Ag6PO5Br in F-43m by MACE-MPA-0 (machine-learned potential) (remark: without LO-TO splitting) => highest phonon wavenumber at q = 0 (without LO–TO splitting) 913 cm^-1